Computed values

compound	symmetry	theory	remark	formation energy per atom [eV per atom]	measured
tetragonal Ti$_5$Rh$_4$Al	P4/mmm	GGA-PBEsol	-	-0.65	-
TaPd	P4/nmm	DFT-LDA	-	-0.38	-
orthorhombic Zr$_2$Co$_2$Sn	Cmmm	GGA-PBEsol	-	-0.48	-
chalcopyrite ZnSnAs$_2$	-	r2SCAN meta-GGA	-	-0.27	formation enthalpy = -58.6 kJ/mol, or -0.152 eV/atom
tetragonal CaIr$_2$SiPb	I4mm	N12	-	-0.43	-
monoclinic Sc$_2$GaAlN$_4$	C2/m	PET-OMat-S+D3(BJ) (machine-learned potential)	-	-1.41	-
rhombohedral MgZnSeTe	R3m	r2SCAN meta-GGA	-	-0.99	-
orthorhombic W$_2$VB$_4$	Immm	GGA-PBEsol	-	-0.57	-
monoclinic TaW$_2$Ru	C2/m	MS0	-	-0.03	-
tetragonal ZnNbPt$_2$	P4/mmm	PET-OMAD-S (machine-learned potential)	-	-0.62	-
hexagonal YAlSn	P-6m2	PET-OMat-S (machine-learned potential)	-	-0.45	-
trigonal InGaSb$_2$	P3m1	revTPSS	doubtful: it includes the strain energy of another functional's geometry	-0.04	-
cubic NaCu$_3$TiS$_4$	P-43m	GGA-PBEsol	-	-0.82	-
tetragonal RuRh$_2$Pt	I4/mmm	DFT-LDA	doubtful: it includes the strain energy of another functional's geometry	0.00	-
cubic NiAlP	F-43m	HSE06 hybrid DFT	doubtful: it includes the strain energy of another functional's geometry	-0.61	-
rhombohedral YTaC$_2$	R-3m	DFT-LDA	-	-0.57	-
orthorhombic AlZrTa	Cmme	TM	doubtful: it includes the strain energy of another functional's geometry	-0.02	-
orthorhombic YSeF	Pnma	SG4	doubtful: it includes the strain energy of another functional's geometry	-2.82	-
triclinic InPOS$_3$	P1	DFT-LDA	-	-0.90	-
monoclinic K$_2$PBr$_5$	C2	MACE-MPA-0 (machine-learned potential)	-	-1.16	-
triclinic CuAgCdSnSTe$_3$	P1	N12	-	-0.21	-
tetragonal AuGaSe$_2$	I-42d	r2SCAN meta-GGA	-	-0.38	-
orthorhombic TaNb$_3$AsSb$_3$	Pmm2	LAK	doubtful: it includes the strain energy of another functional's geometry	-0.19	-
orthorhombic TaW$_2$Ge$_6$	C222	GGA-PBEsol	-	-0.07	-
monoclinic NbWGe$_2$Si$_2$	C2/m	r2SCAN+D3(BJ)+SOC	-	-0.23	-
rhombohedral LiLu$_2$NbO$_6$	R3	r2SCAN meta-GGA	-	-3.30	-
rhombohedral Pb$_3$Sn$_2$Se$_5$	R-3m	HSE06 hybrid DFT	-	-0.52	-
Na2Mg2PAs	P4mm	HSE06 hybrid DFT	doubtful: it includes the strain energy of another functional's geometry	-0.72	-
BaCu2AsP	I4mm	SOGGA	-	-0.56	-
trigonal InPbCrF$_6$	P3	rVV10	-	-2.48	-
Sr2MgP2	Cmc21	DFT-LDA	doubtful: it includes the strain energy of another functional's geometry	-1.09	-
monoclinic Pb$_3$ZnSTe$_2$Se	Pm	GGA-PBEsol	-	-0.38	-